First-principles data

Within the study of a defect in DD-RSH-CAM (with r²SCAN+rVV10's lattice and size correction), the point defect Si_Ga in GaSiSe (space group No. 166) is found to have an EC − ED (DD-RSH-CAM) of 0.43 eV, a defect acceptor level above the VBM (DD-RSH-CAM) of 1.41 eV and a depth of the deepest CTL from the closest band edge (DD-RSH-CAM functional) of 0.43 eV.

Tb2CuGe4O12 (space group P-1) was studied in r²SCAN, where its D_calc equals 5.68 g/cc and its formation energy ΔEcp relative to the most competing phases equals 21 meV per atom.

Zn₂VN₃ (space group No. 36) was studied in r²SCAN, where its donor level depth EC − ED (hydrogenic model) equals 49.0 meV, its hydrogenic donor radius equals 9.0 Å and its static dielectric constant for point-charge screening equals 16.3.

dizinc stannate (space group No. 95) was studied in r²SCAN, where its V/N equals 12 A^3/atom.